Calculated properties

According to Boltzmann equation in PET-OMat, on a structure that the potential relaxed and DFT didn't, monoclinic Ca2 Cl6 Mg1 (space group No. 12) (temperature: 300) has a MFP below which phonons contribute 50% of κ_lat at 300 K (ML potential, BTE) of 12.1 nm. At the Boltzmann equation in PET-OMAD, on a structure that the potential relaxed and DFT didn't level, BiSe2 (space group C2/m) (temperature: 300) shows a MFP below which phonons contribute 50% of κ_lat at 300 K (ML potential, BTE) of 7.9 nm. At the Boltzmann equation in PET-OMAD, on a structure that the potential relaxed and DFT didn't level, Ga2Ge4O10(O2) (space group P-1) (temperature: 300, grain: 20) shows a MFP below which phonons contribute 50% of κ_lat at 300 K (ML potential, BTE) of 17.2 nm and a direction-averaged κ_L for 20 nm grains at 300 K from the phonon BTE with an MLIP of 2.08 W m⁻¹ K⁻¹.